Computed values

Task: estimate the r²SCAN+rVV10 result for the band of the Al-O stretch of OH bonded to two Al (mixed with the bend of OH bonded to two Al; one mode per cell) at the reacting site before the step O-H* + (O)2MoF4* → (O)3MoF3* + HF (earlier: MoF6 binds at O-H and loses F as HF, then the grafted group loses F as HF to another O-H) on hydroxylated α-Al2O3(0001) surface with 15.3 bridging OH groups per nm² (slab model with a cell area of 1.4 nm²).
Answer: avg. bond length (stretching bonds) 1.801 Å and bond-projected interatomic force constant in Cartesian coordinates 12.0 eV/Å²

Q: What does G0W0@ωB97X-D3(BJ)//ωB97X-D3(BJ) give for gaseous WBr4 (name: tungsten tetrabromide) (remark: not checked against measurements)?
A: The binding energy of the occupied level numbered 1 from the HOMO, degenerate sets counted once is 8.1 eV, the binding energy of the occupied level numbered 2 from the HOMO, degenerate sets counted once is 10.8 eV, the binding energy of the occupied level numbered 3 from the HOMO, degenerate sets counted once is 11.0 eV, the binding energy of the occupied level numbered 4 from the HOMO, degenerate sets counted once is 11.8 eV, the binding energy of the occupied level numbered 5 from the HOMO, degenerate sets counted once is 12.1 eV and the binding energy of the occupied level numbered 6 from the HOMO, degenerate sets counted once is 12.8 eV.

Q: What does DFT-r2SCAN give for an O atom (bonded to 2 Ga and 1 Zn; 1.83 Å from the defect) at interstitial H (charge +1; as a hydroxyl; nearest metals Ga at 2.3 Å, Zn at 2.4 Å, Zn at 2.8 Å, Ga at 3.0 Å and Ga at 3.3 Å) in amorphous GaZnO_x (Ga/Zn = 5/1) (remark: such values missed their lab check; a learned potential made the glass)?
A: The ¹⁷O NMR quadrupolar coupling parameter C_Q is 4.43 MHz and the EFG tensor asymmetry is 0.70.

Q: What does DFT-HSE06 give for the tetragonal P42/nmc phase of HfO2 with Mg on 3.12% of the cation sublattice, 1.56% of O sites vacant for charge compensation and a further 3.12% vacant without compensation (zero stress, one Hf31MgO61 special quasirandom structure (SQS)) (remark: not checked against measurements; the tetragonal cell is distorted, and is tetragonal only on average; the cell is held, and may deform if free)?
A: The direction-averaged optical permittivity is 4.59.

Q: What does RPBE on r²SCAN geometries give for a Bi-on-C substitution (Bi_C) in V2AlC (P63/mmc) (remark: not checked against measurements)?
A: The solution energy of Bi relative to bulk Bi and diamond is 10.05 eV.

Task: estimate the PBE0-D4//rev-vdW-DF2 result for solid Mn(C13H9)(CO)3 (C13H9 has SMILES c1ccc2c(c1)cc1cccc[c-]12) (crystalline molecular solid of P212121 symmetry, 8 formula units per primitive unit cell) (remark: the same calculation in rev-vdW-DF2 missed its lab check on differences between like compounds).
Answer: static sublimation energy without vibrational contributions 101.5 kJ mol⁻¹, approximate solid-to-gas enthalpy change at 298 K (static energy change − 2RT) 96.6 kJ mol⁻¹ and D4 contribution to ΔE_sub (static) 108.2 kJ mol⁻¹

Q: What does binary-encounter-Bethe (BEB) theory on G0W0 levels//ωB97X-D3(BJ) give for gaseous In(CH2tBu)Cl2 (name: dichloro(neopentyl)indium) (remark: not checked against measurements)?
A: The electron ionization (EI) cross-section peak energy is 72 eV.

Task: estimate the DD-PBE0 on HSE06 geometries result for Sc on Hf's site next to Ta on Hf's site in monoclinic HfO2 (P21/c) (charge +1, spin 1/2, about C1 symmetry, nucleus: Hf with 7 O at 2.04 to 2.24 Å, 2.24 Å from the atom with the most spin).
Answer: spin-up minus spin-down electron count in the atom's Voronoi cell -0.011 electrons

Q: What does HSE06 on r²SCAN geometries give for an O atom (bonded to 2 In and 1 Ga; 3.40 Å from the defect) at an O vacancy (charge +2; the missing O was bonded to 2 In, 1 Ga and 1 Zn; nearest metals In at 2.1 Å, Ga at 2.2 Å, In at 2.3 Å, Zn at 2.6 Å and In at 3.2 Å) in amorphous In-Ga-Zn oxide (In:Ga:Zn = 2:3:1) (remark: such values missed their lab check; a learned potential made the glass)?
A: The ¹⁷O NMR quadrupolar coupling parameter C_Q is 5.58 MHz.

Q: What does DFT-r2SCAN give for an O atom (bonded to 3 Ga; 2.66 Å from the defect) at an O vacancy holding two H (charge +2; as one H on metal and a hydroxyl; the missing O was bonded to 3 Ga; nearest metals Ga at 1.8 Å, Ga at 1.9 Å, Ga at 2.3 Å, Ga at 3.0 Å and Ga at 3.7 Å) in amorphous Ga2O3 (remark: not checked against measurements; a learned potential made the glass; without the cell's charged background, about 0.2 eV higher per unit of positive charge; with the core hole its sign may differ)?
A: The initial-state O 1s core-level binding energy shift relative to the O average in the defect-free film is 0.52 eV and the O 1s BE shift (initial state only, same atom, defective minus pristine) is 0.47 eV.

Task: estimate the DLPNO-CCSD(T)/CBS//B3LYP-D4 plus ωB97M-V/SMD solvation result for the aqueous-phase oxidation of SiH2(OH)-GeH3 (a cluster representing SiGe) at the Si-Ge bond by the ClO⁻ ion (+3 explicit H2O, 1 M etchant, 1-step oxidation) (remark: this method missed its lab check; the change with temperature is unreliable; only the oxidant's O transfer was searched, and its Cl transfer may be much faster; ωB97M-V's barriers for Ge and SiGe are far above those from measured etch rates).
Answer: log10 k (Eyring, per bond, k in s⁻¹, 80 °C, 1 M etchant) 5.7

Task: estimate the DFT-r2SCAN result for an O atom (bonded to 1 Ga and 2 Zn; to 1 Ga and 3 Zn without the defect; 2.63 Å from the defect) at an O vacancy holding two H (charge +2; as one H on metal and a hydroxyl; the missing O was bonded to 1 Ga and 3 Zn; nearest metals Zn at 1.8 Å, Zn at 1.9 Å, Ga at 2.2 Å, Zn at 2.9 Å and Ga at 3.3 Å) in amorphous 1:3:2 indium-gallium-zinc oxide (remark: not checked against measurements; a learned potential made the glass; without the cell's charged background, about 0.2 eV higher per unit of positive charge; with the core hole its sign may differ).
Answer: initial-state O 1s core-level binding energy shift relative to the O average in the defect-free film 0.42 eV and O 1s BE shift (initial state only, same atom, defective minus pristine) 0.17 eV

Task: estimate the RPBE on r²SCAN geometries result for an Ir-on-Al substitution (IrAl) in Ru2Al3 (I4/mmm) (lowest-energy inequivalent site) (remark: not checked against measurements).
Answer: dissolution energy of Ir with elemental bulk Ir and Al as reference states 1.86 eV

Q: What does r²SCAN+rVV10 give for the band of the bend of OH bonded to Si (mixed with the Si-O stretch of OH bonded to Si; motion of the slab's own bonds; 2 modes per cell) at the reacting site after the step O-Mo(NMe2)3* → O-MoH(NMe2)2* + MeN=CH2 (earlier: Mo(NMe2)4 binds at O-H and loses NMe2 as HNMe2) on low-cristobalite SiO2(101) (single-silanol coverage: 4.9 nm⁻²) (slab model with a cell area of 1.6 nm²) (remark: not checked against measurements; the product may have lower forms)?
A: The infrared intensity per cell for polarization perpendicular to the surface is 14 km/mol.

Task: estimate the DFT-PBEsol result for a single Ti adatom at a B step (with a triangular microfacet) of Pt(111) (remark: the adatom is metastable, as it's lower once it enters or rearranges the surface).
Answer: ΔE(terrace → step foot) -0.822 eV

Task: estimate the RPBE result for In diffusion along the Cu(111)/N-terminated TiN(111) coincidence interface (4:3 coincidence cell, rotation angle 30°, TiN strained by -2.4% and -2.4%) (remark: the same calculation in r2SCAN missed its lab check; an idealized interface).
Answer: migration energy of the In–vacancy pair on Cu sites along [-101] 0.65 eV and migration energy of the In–vacancy pair on Cu sites along [1-21] 0.65 eV

Q: What does harmonic transition-state theory on RPBE//rev-vdW-DF2 give for NiCl2* → NiCl* + Cl* on Al/Ni-terminated NiAl(110) with 7.5 preadsorbed CH3 per nm² (periodic surface cell of 0.94 square nanometres) (remark: the layer has a lower arrangement that the search missed; the saddle has no imaginary mode on a rigid slab; the layer rearranges into a higher form than its reference, and a lower one may exist; the barrier may be too low, as DFT didn't follow the whole path)?
A: The base-10 logarithm of the reaction probability per incident gas molecule at 300 °C, if not blocked by the layer is -3.7.

Task: estimate the DFT-r2SCAN result for Mn on Pb's site in tetragonal PbTiO3 (P4mm) (remark: this charge state isn't settled).
Answer: μ_Mn in the PAW sphere at defect charge state q = 0 3.23 Bohr magnetons

Task: estimate the r²SCAN+rVV10 result for the band of the rock of CH3 bonded to N (mixed with the antisymmetric N-C stretch of CH3 bonded to N; the 3rd highest in wavenumber of 3 such; 2 modes per cell) at the reacting site after the step SiMe3* → SiMe2* + Me* (earlier: SiMe3(NMe2) dissociates at its bond to NMe2) on pristine Ru(0001) slab (slab model with a cell area of 1.0 nm²) (remark: such values missed their lab check in r2SCAN+rVV10; the product may have lower forms).
Answer: lowest harmonic frequency in the band 1039 cm-1 and upper end of the band's harmonic frequency range 1067 cm-1

Task: estimate the r²SCAN + one-dimensional multiphonon theory with HSE06 coupling result for a Ga-on-P antisite defect (GaP) in cubic GaP (total spin moment of 3 μB in the +1 charge state and 2 μB in the 0 charge state) (remark: the spin is unsure; a lower electronic state was found; such values missed their lab check badly, and real capture can be far faster).
Answer: σ_p (direct multiphonon, 300 K, q = 0) 2e-14 cm²

Q: What does r²SCAN with a full core hole give for an O atom (neighbours Ga at 1.88 Å (which has 4 O), Zn at 2.01 Å (4 O), Zn at 2.03 Å (4 O), Zn at 2.03 Å (4 O)) in amorphous GaZnO_x (Ga/Zn = 2/1) (defect-free, melt-quenched sample 4, broadened by 1 eV, energy scale aligned to the experimental peak of ZnO) (remark: such values missed their lab check; a learned potential made the glass)?
A: The O K-edge onset energy (σ = 0.25 Mb) is 532.98 eV, the center of gravity of the O K-edge absorption from 528 to 548 eV is 538.37 eV, the X-ray absorption peak energy E_p (O K edge, 1st of 3 peaks) is 534.9 eV, the photon energy of O K-edge absorption peak 2 of 3 is 538.5 eV and the energy of the 3rd of 3 absorption maxima at the oxygen K edge is 544.2 eV.

Q: What does optB88-vdW//rev-vdW-DF2 give for the reaction Al(acac)Cl* → AlCl* + acac* on Al/Cu-terminated θ-CuAl2(101) (acac: acetylacetonate) (remark: the same calculation in rev-vdW-DF2 missed its lab check; DFT didn't follow the whole path)?
A: The intrinsic activation energy of the surface step, from the adsorbed reactant is 1.27 eV.

Task: estimate the transition-state theory on r²SCAN+rVV10 result for the reaction Ti-O + NH3 → Ti-NH2 + H-O of one molecule with one Ti-O bond in amorphous TiSi2O6 (at one 1.82 Å bond picked for a low transition state, with the attacked Ti bonded to 6 O, and the leaving O to 1 Si and 1 Ti at an angle of 140° to the bond) (remark: not checked against measurements; a learned potential made the glass; other bonds change too; may be several orders of magnitude too high; the search is unsure in glasses with a metal; the attacked bond doesn't fully break; no tunnelling or back reaction).
Answer: log10 of the reaction rate per bond in s⁻¹ at 25 °C, in equilibrium with the gas at 1 bar -5.2

Q: What does HSE06 on r²SCAN+rVV10 geometries give for HfO2:Sr (Pca2₁, 6.25% cation-site substitution, 3.12% of O sites vacant for charge balance) (in-plane lattice fixed to the polar phase's (001) plane at -2% biaxial strain, most stable orientation of this phase, one Hf30Sr2O62 special quasirandom structure) (remark: not checked against measurements)?
A: The energy above the polar Pca2_1 film is -33.2 meV per formula unit.